{"compound": "tetragonal NaAgO", "space_group": "I4/mmm", "method": "HSE06", "calculated band gap [eV]": 2.4}
{"compound": "triclinic Hg9O8F2", "space_group": "P-1", "method": "r2SCAN+D4", "volume per atom [Å^3/atom]": 17}
{"compound": "cubic Rb2TiI6", "space_group": "Fm-3m", "method": "r2SCAN+rVV10", "average sound velocity v_m [km/s]": 1.38, "maximum sound velocity over all directions [km/s]": 2.54, "minimum sound velocity over all directions [km/s]": 0.94, "polycrystalline acoustic impedance [MRayl]": 10.6, "amorphous limit of the lattice thermal conductivity at 300 K from the Cahill model [W m⁻¹ K⁻¹]": 0.23}
{"compound": "tetragonal TmMn4Ge2", "space_group": "P42/mnm", "system": "double counting: fixed, kelvin: 600", "method": "PBEsol+DMFT at 600 K with a fixed double counting, paramagnetic", "remark": "4f levels left out; 4f moments left out", "E_g (DMFT, paramagnetic) [eV]": 0.0, "DMFT long-time local moment along one axis in the paramagnetic state, maximum over sites [μ_B]": 3.1, "largest equal-time local moment ⟨m_z²⟩^(1/2) from dynamical mean-field theory (DMFT) [μ_B]": 3.39}
{"compound": "NiAuAs2", "space_group": "P-3m1", "system": "no spin", "method": "r2SCAN", "ΔE_f [eV/atom]": -0.1}
{"compound": "rhombohedral Sc2Rh3Ir3B", "space_group": "R3m", "method": "r2SCAN", "volume per atom [Å^3/atom]": 14}
{"compound": "cubic perovskite KBiO3", "method": "r2SCAN", "volume per atom [Å^3/atom]": 15}
{"compound": "Na6Fe(SO4)(OH)6", "space_group": "R3", "method": "r2SCAN", "volumetric mass density [g cm⁻³]": 1.88, "decomposition energy ΔE_d (compound minus competing phases) [meV atom⁻¹]": 161, "E_coh [eV/atom]": 3.76}
{"compound": "rhombohedral Mg5Be2B12", "space_group": "R-3m", "method": "PBE", "modulus of elasticity in shear [GPa]": 115, "E [GPa]": 274}
{"compound": "ZnNi2F9", "space_group": "P1", "method": "r2SCAN+U", "calculated band gap [eV]": 0.6}
{"compound": "CsRb5O3", "space_group": "Amm2", "method": "r2SCAN", "ΔE_f [eV/atom]": -1.0}
{"compound": "tetragonal Rb2In3", "space_group": "I4/mmm", "method": "r2SCAN", "ΔE_f [eV/atom]": -0.3}
{"compound": "beta-NiB4O7", "method": "r2SCAN", "remark": "the magnetic order is undecided", "net spin moment [μB per atom]": 0.0}
{"compound": "triclinic KHSO4", "space_group": "P1", "system": "start: r²SCAN", "method": "G0W0@r2SCAN", "smallest vertical quasi-particle gap at the G₀W₀ level with an r²SCAN reference [eV]": 9.77, "r2SCAN-based G0W0 direct–fundamental gap difference [eV]": 0.18}
{"compound": "monoclinic (C4H8O2)(Br2)2", "space_group": "C2/m", "method": "r2SCAN+D4", "ΔE_f [eV/atom]": -0.2}
{"compound": "tetragonal RbAl2I7", "space_group": "I41", "method": "PBE", "ΔE_f [eV/atom]": -0.9}